LaBC(100) surface (I4mm), 8.0 Å thick layer
functional: PET-OMAD-S (machine-learned potential)
E_surf: 0.49 J m-2

Na₃PSe₄ (P-42₁c)
functional: GGA-PBEsol
electron effective mass: 0.50 mₑ

GaAl3O6 (R3), neutral Al vacancy (site 2 of 3), 40-atom cell, from the pure elements
functional: MACE-MPA-0 (machine-learned potential)
formation energy E_f: 11.88 eV

Li4Bi2NbSbO12 (Imm2)
functional: GGA-PBE
computed energy gap: 0.53 eV

NaLiO (sodium lithium oxide) (Pnma)
functional: GGA-PBE
formation energy: -1.48 eV per atom

ordered W₀.₅Mo₀.₅N (P6₃/mmc), neutral Mo vacancy (V_Mo), calculated in a cell of 32 atoms
functional: GGA-PBEsol
remark: doubtful: the average over energy may be far from the value at the Fermi level itself, and can even change the other way
density of states N(E) averaged over approximately EF ± 0.4 eV: 0.364 states/eV per atom

PbSnSeTe (R3m)
functional: GGA-PBEsol
lattice parameter a: 4.374 Å
c-axis length: 21.69 Å

Ni₂GaAs (nickel gallium arsenide) (Pmc2₁), (010)-oriented surface, 11.4 Å thick layer
functional: GGA-PBEsol
WF: 4.61 eV

ThNi₂B₂C (I4/mmm), Cu incorporated on the Ni sublattice (Cu_Ni), 1 in every 10 substituted
functional: GGA-PBEsol
density of states N(E) averaged over approximately EF ± 0.4 eV: 0.497 states/eV per atom

CaAuAs (P63/mmc), La substituting for Ca, 25% La
functional: r²SCAN
lattice parameter a: 4.415 Å
c-axis length: 8.124 Å
mean dopant–neighbour distance over the 12 closest atoms: 3.290 Å
lattice volume change on a per-atom basis: 1.865 %

SnGeS2Se2 (Pm)
functional: MACE-MPA-0+D3(BJ) (machine-learned potential)
formation energy: -0.35 eV per atom

Pt2SSe3 (Pm), sheet, 2 layers
functional: r²SCAN+D3(BJ)
computed energy gap: 0.73 eV

InGaAl₂O₆ (indium gallium aluminum oxide) (Cm), Pb incorporated on the In sublattice (Pb_In), 1 in every 4 substituted
functional: GGA-PBEsol
computed largest spacing between adjacent energy levels near the Fermi level: 1.022 eV
computed energy separation between the highest filled and lowest empty states: 0.000 eV

beta-Ge₃N₄(0001) surface (P6₃/m), 4.7 Å thick layer
functional: GGA-PBE
ionization energy: 6.10 eV

intermetallic Y₂Tl₅In (I4/mmm), neutral In vacancy (V_In), calculated in a cell of 32 atoms
functional: GGA-PBE
mean outward displacement of first-shell atoms from the defect site: -0.046 Å
displacement d_max of the most displaced host atom: 0.117 Å

zinc-blende GaN(110) surface (F-43m), 14.6 Å thick layer
functional: GGA-PBE
conduction band minimum below the vacuum level: 4.12 eV
expt.: GaN (wurtzite, P63mc): electron affinity = 4.1 eV (298 K)